orthorhombic Ir$_2$RhV [Ama2, orthorhombic] by r2SCAN meta-GGA => imaginary dielectric function ε$_2$ (interband only) at 3 eV 34, imaginary dielectric function ε$_2$ (interband only) at 5 eV 9.7
rhombohedral ordered Cs$_{0.5}$K$_{0.5}$BaI$_3$ [R3, rhombohedral] by r2SCAN+rVV10 => average partial charge on cesium by Bader partitioning 0.84 e, average partial charge on potassium by Bader partitioning 0.85 e, average partial charge on barium by Bader partitioning 1.52 e, average partial charge on iodine by Bader partitioning -0.79 e
monoclinic GaAuNb [P2$_1$/m, monoclinic] by r2SCAN meta-GGA => ratio of absorption cross-section to particle volume for a small sphere suspended in water at wavelengths of 400 to 700 nm 12 μm²/μm³, ratio of absorption cross-section to particle volume for a small sphere suspended in water at wavelengths of 700 to 1350 nm 4.8 μm²/μm³
tetragonal Ga$_5$Mn$_2$Ta [I4/mmm, tetragonal] by r2SCAN meta-GGA => real part ε$_1$ of the complex permittivity for 633 nm light 1.5, absorptive part ε$_2$ of the complex permittivity for 633 nm light 28
RbAuNpTe3 [Cmcm] by r2SCAN+rVV10 shifted to the HSE06 gap => static index of refraction (electronic only) 2.95, electronic contribution to the dielectric constant 8.67, real part of the complex refractive index at 589 nm 3.04, birefringence in the long-wavelength limit 0.490, birefringence Δn at 589 nm 0.549, photon energy hν at the 1 per micron onset of direct absorption 1.53 eV
LaFeNi [Imma] by r2SCAN meta-GGA => density of states at the Fermi level 0.76 per eV per atom
Mn7SnN2 [P4/mmm] by r2SCAN meta-GGA => Sn-site V$_{zz}$ 9.42 ×10²¹ V/m², η$_Q$(Sn) 0.00, N-site V$_{zz}$ -0.38 ×10²¹ V/m², η$_Q$(N) 0.00, N NQCC (absolute value) 0.188 MHz, highest nuclear quadrupole resonance frequency of nitrogen 0.141 MHz
KReF8 [P4/nmm] by r2SCAN meta-GGA => electron effective mass along c 4.1 m_0
rhombohedral Na$_6$RbSbO$_6$ [R$\bar{3}$m, rhombohedral] by r2SCAN meta-GGA => E$_f$ -1.56 eV per atom
hexagonal Rh$_{19}$Y$_5$P$_{12}$ [P$\bar{6}$2m, hexagonal] by r2SCAN meta-GGA => Fermi-level DOS projected onto Y 4d orbitals (per eV per Y atom) 0.66, Fermi-level DOS projected onto Rh 4d orbitals (per eV per Rh atom) 0.92, Fermi-level DOS projected onto P 3p orbitals (per eV per P atom) 0.33
AgZnScCl6 [P-31c] by r2SCAN meta-GGA => normalized first moment of the occupied Cl 3p projected density of states about the VBM -2.46 eV
tetragonal Nb$_4$BBi$_2$ [I4/m, tetragonal] by r2SCAN meta-GGA => occupation n_6p per Bi atom 3.4, normalized first moment of the occupied Bi 6p projected density of states about E$_F$ -3.33 eV
monoclinic VBeKTe$_3$ [P2$_1$/m, monoclinic] by r2SCAN+rVV10 => occupation n_3p per K atom 6.0, normalized first moment of the occupied K 3p projected density of states about the VBM -14.58 eV, occupation n_3d per V atom 3.8, normalized first moment of the occupied V 3d projected density of states about the VBM -1.48 eV, occupation n_5s per Te atom 1.7, normalized first moment of the occupied Te 5s projected density of states about the VBM -11.11 eV
La5Rh2Sn [I4/mcm] by r2SCAN meta-GGA => bandgap calculated with spin–orbit coupling (SOC) 0.00 eV
orthorhombic Ag$_8$SiTe$_6$ [Pmn2$_1$, orthorhombic] by r2SCAN+rVV10 => normalized first moment of the occupied Te 5p projected density of states about the VBM -2.89 eV
orthorhombic ordered NaMg$_{0.5}$Zn$_{0.5}$Sb [Ibam, orthorhombic] by r2SCAN+rVV10 => Na-site V$_{zz}$ -0.199 ×10²¹ V/m², η$_Q$(Na) 0.83, Na NQCC (absolute value) 0.500 MHz, highest nuclear quadrupole resonance frequency of sodium 0.277 MHz, Mg-site V$_{zz}$ 0.25 ×10²¹ V/m², η$_Q$(Mg) 0.65